Calculated properties

When N on C's site next to O on C's site in 4H-SiC (space group P63mc) (4H polytype, charge +1, on the C site with 4 Si at 1.89 Å) is calculated with r²SCAN (remark: such values missed their lab check), the initial-state ΔBE(C 1s) vs. defect-free crystal (single atom at r = 4.8 Å from defect center) is 0.66 eV.